Simulation summary

Mn2Sb(100) surface (space group P4/nmm), 7.7 Å film by r²SCAN (remark: not the ground state; doubtful: the cells may differ in a second way, such as a distortion that only some of them made, so their differences needn't come from the stated change) → work function 4.32 eV
PtIn2, (111) film, about 15 Å thick, with Ga for the outermost In by PBEsol → work function 4.40 eV